Calculated properties

Crystal	Symmetry	Theory	ΔHf [eV atom⁻¹]
AlO4V	C2/m, #12	r2SCAN	-2.85
Hf2N2S	Immm, #71	r2SCAN	-1.95